First-principles data

Task: estimate the DFT-r2SCAN result for Zn5Al4 (space group I4/mmm).
Answer: wavelength of the reflectance dip 630 nm and dip reflectivity R_dip 71 %

Q: What does DFT-r2SCAN give for CaPdAuBi (space group F-43m)?
A: The wavelength of the reflectance dip is 450 nm and the dip reflectivity R_dip is 41 %.

Q: What does DFT-r2SCAN give for Ca3Au2As (space group P-3m1)?
A: The wavelength of the reflectance dip is 740 nm and the dip reflectivity R_dip is 36 %.

Task: estimate the DFT-r2SCAN result for Mg4Zn2Ga5 (space group P2/m).
Answer: wavelength of the reflectance dip 400 nm and dip reflectivity R_dip 76 %

Task: estimate the r2SCAN+rVV10 result for Ba2PdS3 (space group Immm).
Answer: wavelength of the reflectance dip 680 nm and dip reflectivity R_dip 17 %

Q: What does DFT-r2SCAN give for Ti2V2Mo3 (space group R-3m)?
A: The wavelength of the reflectance dip is 390 nm and the dip reflectivity R_dip is 53 %.

Task: estimate the DFT-r2SCAN result for La4S7 (space group I-42m).
Answer: wavelength of the reflectance dip 720 nm and dip reflectivity R_dip 10 %

Task: estimate the DFT-r2SCAN result for Sc5HfN5 (space group C2/m).
Answer: wavelength of the reflectance dip 460 nm and dip reflectivity R_dip 15 %

Task: estimate the DFT-r2SCAN result for PtCu2Sn4 (space group R-3m).
Answer: wavelength of the reflectance dip 580 nm and dip reflectivity R_dip 64 %

Q: What does DFT-r2SCAN give for Sc2Fe3Ru (space group P63/mmc)?
A: The wavelength of the reflectance dip is 460 nm and the dip reflectivity R_dip is 50 %.

Task: estimate the DFT-r2SCAN result for Sc4Pd2ZnIn (space group R-3m).
Answer: wavelength of the reflectance dip 400 nm and dip reflectivity R_dip 32 %

Task: estimate the r2SCAN+rVV10 result for BiAs3 (space group R-3m).
Answer: wavelength of the reflectance dip 580 nm and dip reflectivity R_dip 50 %

Q: What does DFT-r2SCAN give for Sc2Ni2Sn (space group Cmmm)?
A: The wavelength of the reflectance dip is 550 nm and the dip reflectivity R_dip is 47 %.

Task: estimate the r2SCAN+rVV10 result for Sc4CBr4Cl (space group C2/m).
Answer: wavelength of the reflectance dip 740 nm and dip reflectivity R_dip 23 %

Q: What does DFT-r2SCAN give for LaPd7Bi2 (space group I4/mmm)?
A: The wavelength of the reflectance dip is 740 nm and the dip reflectivity R_dip is 50 %.

Q: What does DFT-r2SCAN give for Sr4AgAuN2 (space group Amm2)?
A: The wavelength of the reflectance dip is 490 nm and the dip reflectivity R_dip is 36 %.

Task: estimate the DFT-r2SCAN result for La2Zn7Al (space group P-4m2).
Answer: wavelength of the reflectance dip 690 nm and dip reflectivity R_dip 54 %

Q: What does DFT-r2SCAN give for RhGaSn (space group F-43m)?
A: The wavelength of the reflectance dip is 600 nm and the dip reflectivity R_dip is 39 %.

Q: What does DFT-r2SCAN give for LaMg3 (space group P63/mmc)?
A: The wavelength of the reflectance dip is 410 nm and the dip reflectivity R_dip is 46 %.

Q: What does DFT-r2SCAN give for Y3P2Se (space group P-3m1)?
A: The wavelength of the reflectance dip is 750 nm and the dip reflectivity R_dip is 9 %.

Q: What does DFT-r2SCAN give for Ba3Zn3Bi (space group P63/m)?
A: The wavelength of the reflectance dip is 580 nm and the dip reflectivity R_dip is 43 %.

Task: estimate the DFT-r2SCAN result for Sc2Cu4Ga3Al (space group P-4m2).
Answer: wavelength of the reflectance dip 480 nm and dip reflectivity R_dip 41 %

Q: What does DFT-r2SCAN give for Ti5CoNi4 (space group P4/mmm)?
A: The wavelength of the reflectance dip is 630 nm and the dip reflectivity R_dip is 38 %.

Q: What does DFT-r2SCAN give for RhPd2Bi (space group P4/mmm)?
A: The wavelength of the reflectance dip is 670 nm and the dip reflectivity R_dip is 61 %.

Q: What does r2SCAN+rVV10 give for La6P2TeSe3 (space group C2/m)?
A: The wavelength of the reflectance dip is 660 nm and the dip reflectivity R_dip is 7 %.

Q: What does DFT-r2SCAN give for BaCa2Zn4 (space group Immm)?
A: The wavelength of the reflectance dip is 740 nm and the dip reflectivity R_dip is 67 %.

Q: What does r2SCAN+rVV10 give for Cu3WTe4 (space group P-43m)?
A: The wavelength of the reflectance dip is 430 nm and the dip reflectivity R_dip is 31 %.

Q: What does DFT-r2SCAN give for La2MgPd (space group P4/mmm)?
A: The wavelength of the reflectance dip is 540 nm and the dip reflectivity R_dip is 49 %.

Task: estimate the DFT-r2SCAN result for Ti2CuSb3 (space group P-4m2).
Answer: wavelength of the reflectance dip 620 nm and dip reflectivity R_dip 46 %

Q: What does DFT-r2SCAN give for La2ZnAs4 (space group I-4m2)?
A: The wavelength of the reflectance dip is 520 nm and the dip reflectivity R_dip is 34 %.

Task: estimate the DFT-r2SCAN result for Sc3Rh2Ir (space group P-3m1).
Answer: wavelength of the reflectance dip 420 nm and dip reflectivity R_dip 28 %

Task: estimate the r2SCAN+rVV10 result for RbYCu2Sb2 (space group P-3m1).
Answer: wavelength of the reflectance dip 420 nm and dip reflectivity R_dip 33 %